formula & system & theory & remark & minimum segregation energy over all sites, relative to a substitutional site in bulk W (negative if bound) [eV] \\
\hline
Cu-doped Σ3 (112)[1-10] symmetric tilt grain boundary in bcc W & solute coverage of one atom per 0.74 nm² & RPBE & the same calculation in r2SCAN missed its lab check & -0.37 \\